With r²SCAN, we obtain for Mn<sub>5</sub>B<sub>2</sub>As (I4/mcm, tetragonal) an average Bader volume of Mn of 10.2 Å^3, an average Bader volume of B of 8.8 Å^3 and an average Bader volume of As of 16.7 Å^3.

With r²SCAN, we obtain for Hf<sub>5</sub>In<sub>2</sub>Al (I4/mmm, tetragonal) a ΔH<sub>f</sub> of -0.27 eV per atom.

With r²SCAN, we obtain for Y<sub>5</sub>ScPd<sub>6</sub> (Immm, orthorhombic) a ΔH<sub>f</sub> of -0.88 eV per atom.

With r²SCAN, we obtain for Ni<sub>2</sub>CuAl (P4/mmm, tetragonal) an intraband plasma frequency of 4.02 eV, a root mean square (RMS) electron velocity on the Fermi surface of 5.57 ×10⁵ m/s, an electrical resistivity times electron MFP of 17.9 ×10⁻¹⁶ Ω m², a lowest Drude plasma frequency of 3.49 eV, a highest plasma frequency ω<sub>p</sub> in any direction of 4.92 eV and a resistivity × MFP along the best axis of 12.6 ×10⁻¹⁶ Ω m².

Calculations on KZn4P3 (R-3m) with r²SCAN yield a band gap pressure coefficient of -30.8 meV/GPa, a computed volume deformation potential of the band gap a<sub>V</sub> of 1.67 eV, a computed rate of change of the minimum vertical gap with the natural logarithm of volume of -0.57 eV and a bulk modulus −V(∂P/∂V) of 54.2 GPa.

With r2SCAN+rVV10, we obtain for C<sub>20</sub>H<sub>13</sub>ClS (P-1, triclinic) an atomic volume of 10.5 A^3/atom.

Calculations on NiTeSe (P3m1, trigonal) with r2SCAN+rVV10 yield a bulk modulus B of 61 GPa.

With r²SCAN, we obtain for Ce1 Cs2 O4 Zn1 (I4̄) an atomic volume of 21.1 A^3/atom.

With r²SCAN, we obtain for Y<sub>3</sub>Co<sub>2</sub>Sn<sub>7</sub> (Cmmm, orthorhombic) a DOS(E<sub>F</sub>) of 0.54 per eV per atom.

With r2SCAN+rVV10, we obtain for LaY<sub>3</sub>Bi<sub>4</sub> (Cmmm, orthorhombic) a lightness (L*) of 70, a CIE a* of 0.00, a colour coordinate b* of 0.00 and a chroma in the CIE L*a*b* colour space of 1.

Calculations on V6MnGe (Pm-3) with r²SCAN yield a d ln M/d ln V of 4.13 and a bulk modulus −V(∂P/∂V) of 166 GPa.

With r2SCAN+rVV10, we obtain for CsLiSbCl<sub>6</sub> (P312, trigonal) an electron DOS mass m<sub>de</sub> of 4.5 m0, a N<sub>c</sub> at room temperature of 2.4e+20 per cm³, an energy separation to the next conduction band of the same spin of 3.45 eV, an effective mass of holes of 35 m0, a hole density-of-states effective mass of 19 m0 and a 300 K effective density of valence-band states N<sub>V</sub> of 2.1e+21 per cm³.